When VAu6Cu [Pmmm, No. 47] is calculated with N12, the density of states within about 0.4 eV of the Fermi level is 0.724 states/eV per atom and the largest spin moment on one atom is 2.343 μB. We ran HSE06 hybrid DFT on a slab model of the (010) surface of Ag5Cu (thickness ≈ 8 Å, indexed as {11-20} in the underlying hexagonal cell, Au substituted for the outermost Ag) and found that its work function is 4.68 eV. We ran rVV10 on Mg2Ga2S2Se3 [P-3m1, No. 164] and found that its volume is 22.9 Å³ per atom. We ran r2SCAN+D3(BJ)-ATM on vanadium incorporated on the Ge sublattice in CdGeP2 chalcopyrite (site fraction 1/8) and found that its net spin moment of the cell is 1 μB and its largest spin moment on one atom is 1.048 μB. When ilmenite CdSnO3 is calculated with r2SCAN meta-GGA, the bulk modulus is 153 GPa. As measured, CdSnO3 (phase not stated) has a bulk modulus of 185 GPa. When Ta3Mo(0 1 0) [Immm, No. 71] (9.2 Å thick film) is calculated with HSE06 hybrid DFT, the calculated band gap is 0.00 eV. When Ag3In2GaSe6 [C2/m, No. 12] is calculated with HSE06 hybrid DFT, the calculated band gap is 0.00 eV. When WMo2Co2 [I4mm, No. 107] is calculated with r2SCAN meta-GGA, the formation energy is 0.12 eV per atom. When a Ni substitutional in A7 Sb (site fraction 1/32) is calculated with HSE06 hybrid DFT, the density of states within about 0.4 eV of the Fermi level is 0.271 states/eV per atom. We ran DD-r2SCANH+SOC on InAl7PAs7 [Cm, No. 8] and found that its calculated widest gap near the Fermi level is 2.163 eV and its calculated gap between filled and empty levels is 2.163 eV. When the (10-10) surface of Mg2Y3In [P-3m1] (9.1 Å film) is calculated with optB86b-vdW (remark: doubtful: it includes the strain energy of another functional's geometry), the surface energy is 1.24 J/m². When AgZn4(1 1 0) [Immm, No. 71] (9.2 Å thick film) is calculated with r2SCAN meta-GGA, the mean distance to the nearest neighbour is 2.660 Å, the distance between the film's outermost nuclei is 7.122 Å and the shortest distance between two atoms is 2.641 Å.